Calculated properties

Cs4PbGe3Cl12 [Im-3m] | r2SCAN+rVV10 | electric field gradient Vzz at Cs 1.68 ×10²¹ V/m² | EFG asymmetry (Cs) 0.00 | absolute value of eQV_zz/h at the cesium nucleus 0.139 MHz | highest zero-field quadrupole resonance frequency of the Cs nuclei 0.030 MHz | electric field gradient Vzz at Pb 0.00 ×10²¹ V/m² | electric field gradient Vzz at Ge -2.07 ×10²¹ V/m²
P2Pd4SbSr [P4/mmm, no. 123] | r²SCAN | electric field gradient Vzz at Sr -2.13 ×10²¹ V/m² | EFG asymmetry (Sr) 0.00 | absolute value of eQV_zz/h at the strontium nucleus 15.7 MHz | highest zero-field quadrupole resonance frequency of the Sr nuclei 2.61 MHz | electric field gradient Vzz at Sb 6.89 ×10²¹ V/m² | EFG asymmetry (Sb) 0.00
PSb2TeY4 [P2/m, no. 10] | r2SCAN+rVV10 | electric field gradient Vzz at P -0.59 ×10²¹ V/m² | EFG asymmetry (P) 0.05 | electric field gradient Vzz at Te -3.83 ×10²¹ V/m² | EFG asymmetry (Te) 0.27
FeGeRh [P4/nmm, no. 129] | r²SCAN | electric field gradient Vzz at Fe 4.88 ×10²¹ V/m² | EFG asymmetry (Fe) 0.00 | electric field gradient Vzz at Rh -2.55 ×10²¹ V/m² | EFG asymmetry (Rh) 0.00 | electric field gradient Vzz at Ge -2.97 ×10²¹ V/m² | EFG asymmetry (Ge) 0.00
C7H15BF3N3O3S [P-1, no. 2] | r2SCAN+rVV10 | electric field gradient Vzz at B 1.71 ×10²¹ V/m² | EFG asymmetry (B) 0.10 | absolute value of eQV_zz/h at the boron nucleus 1.68 MHz | highest zero-field quadrupole resonance frequency of the B nuclei 0.842 MHz | electric field gradient Vzz at S 2.90 ×10²¹ V/m² | EFG asymmetry (S) 0.22
As4Ni2Pd2TiZr2 [Pm, no. 6] | r²SCAN | electric field gradient Vzz at Ti -3.14 ×10²¹ V/m² | EFG asymmetry (Ti) 0.93 | absolute value of eQV_zz/h at the titanium nucleus 18.7 MHz | highest zero-field quadrupole resonance frequency of the Ti nuclei 3.64 MHz
LiMnVF6 [P42nm] | r2SCAN+U | electric field gradient Vzz at Li -0.054 ×10²¹ V/m² | EFG asymmetry (Li) 0.00 | absolute value of eQV_zz/h at the lithium nucleus 0.052 MHz | highest zero-field quadrupole resonance frequency of the Li nuclei 0.026 MHz | electric field gradient Vzz at Mn 2.52 ×10²¹ V/m² | EFG asymmetry (Mn) 0.27
La2RhY [Cmcm, no. 63] | r²SCAN | electric field gradient Vzz at Rh 8.42 ×10²¹ V/m² | EFG asymmetry (Rh) 0.61
AgPd2Se3 [P-3m1, no. 164] | r²SCAN | electric field gradient Vzz at Ag -2.32 ×10²¹ V/m² | EFG asymmetry (Ag) 0.00 | electric field gradient Vzz at Se 10.1 ×10²¹ V/m² | EFG asymmetry (Se) 0.81
Ag4Ba3In2 [C2/m, no. 12] | r²SCAN | electric field gradient Vzz at In 8.88 ×10²¹ V/m² | EFG asymmetry (In) 0.40 | absolute value of eQV_zz/h at the indium nucleus 166 MHz | highest zero-field quadrupole resonance frequency of the In nuclei 27.3 MHz
FeLiO4Si [Pc, no. 7] | r2SCAN+U | electric field gradient Vzz at Li -0.138 ×10²¹ V/m² | EFG asymmetry (Li) 0.51 | absolute value of eQV_zz/h at the lithium nucleus 0.134 MHz | highest zero-field quadrupole resonance frequency of the Li nuclei 0.070 MHz | electric field gradient Vzz at Fe 4.42 ×10²¹ V/m² | EFG asymmetry (Fe) 0.95
Ag2Au6Ga [Immm] | r²SCAN | electric field gradient Vzz at Ag -7.37 ×10²¹ V/m² | EFG asymmetry (Ag) 0.44 | electric field gradient Vzz at Ga 7.61 ×10²¹ V/m² | EFG asymmetry (Ga) 0.29 | absolute value of eQV_zz/h at the gallium nucleus 31.5 MHz | highest zero-field quadrupole resonance frequency of the Ga nuclei 16.0 MHz
AuCu2La [Cmcm, no. 63] | r²SCAN | electric field gradient Vzz at La 5.34 ×10²¹ V/m² | EFG asymmetry (La) 0.23 | absolute value of eQV_zz/h at the lanthanum nucleus 26.6 MHz | highest zero-field quadrupole resonance frequency of the La nuclei 5.67 MHz | electric field gradient Vzz at Cu -2.09 ×10²¹ V/m² | EFG asymmetry (Cu) 0.24
BFeHKO9P2 [P-1, no. 2] | r2SCAN+U | electric field gradient Vzz at K 1.53 ×10²¹ V/m² | EFG asymmetry (K) 0.40 | absolute value of eQV_zz/h at the potassium nucleus 2.23 MHz | highest zero-field quadrupole resonance frequency of the K nuclei 1.14 MHz | electric field gradient Vzz at Fe 1.70 ×10²¹ V/m² | EFG asymmetry (Fe) 0.50
C11H14N2OS [P-1] | r2SCAN+rVV10 | electric field gradient Vzz at O -15.5 ×10²¹ V/m² | EFG asymmetry (O) 0.07 | absolute value of eQV_zz/h at the oxygen nucleus 9.57 MHz | highest zero-field quadrupole resonance frequency of the O nuclei 2.87 MHz | electric field gradient Vzz at S 20.3 ×10²¹ V/m² | EFG asymmetry (S) 0.76
Ba4O12ReScW [R3m, no. 160] | r²SCAN | electric field gradient Vzz at Sc 0.63 ×10²¹ V/m² | EFG asymmetry (Sc) 0.00 | absolute value of eQV_zz/h at the scandium nucleus 3.35 MHz | highest zero-field quadrupole resonance frequency of the Sc nuclei 0.718 MHz | electric field gradient Vzz at W 8.35 ×10²¹ V/m² | EFG asymmetry (W) 0.00